Within PBE+D3(BJ), MoWS2Se2 in No. 187 is found to have an E_form of -0.78 eV atom⁻¹. TiPt2CoSi4 in No. 6 was studied in MACE-MPA-0 (machine-learned potential), where its E_form equals -0.57 eV atom⁻¹. Within PBEsol, Cd3Mg3S5Se in Cm is found to have an E_form of -0.99 eV atom⁻¹. Within WC, Mn6RuPtO2 in No. 123 (remark: doubtful: it includes the strain energy of another functional's geometry) is found to have an E_form of -0.33 eV atom⁻¹. Ti3CN2 in No. 15 was studied in PBEsol, where its E_form equals -1.65 eV atom⁻¹. Within PBEsol, TlInS2-III in No. 194 is found to have an E_form of -0.55 eV atom⁻¹. In4Al2P5As in No. 25 was studied in PET-MAD-S 1.6 (machine-learned potential), where its E_form equals -0.47 eV atom⁻¹. ZrTa2NbN4 in No. 156 was studied in SCAN (remark: doubtful: it includes the strain energy of another functional's geometry), where its E_form equals -0.99 eV atom⁻¹. Within PBE, TaRu2Al in No. 123 is found to have an E_form of -0.66 eV atom⁻¹. Within PBE, TiAl3-type Pd3In in I4/mmm (started as I4/mmm (form 2)) (remark: doubtful: it includes the strain energy of another functional's geometry) is found to have an E_form of -0.41 eV atom⁻¹. HfSi in No. 65 was studied in MS2 (remark: doubtful: it includes the strain energy of another functional's geometry), where its E_form equals -0.38 eV atom⁻¹. In the lab, HfSi (Pnma) shows a formation enthalpy of -34 kcal/mol (298 K, listed as formation energy). Within LDA, TiReS2Se2 in No. 187 is found to have an E_form of -0.74 eV atom⁻¹.